formula & space group & system & functional & substitution energy [eV] \\
\hline
Mg$_{2}$Pt$_{3}$Si & R$\bar{3}$m & Ca substituting for Mg, 1 in every 8 substituted & PET-OMat-S (machine-learned potential) & -0.52 \\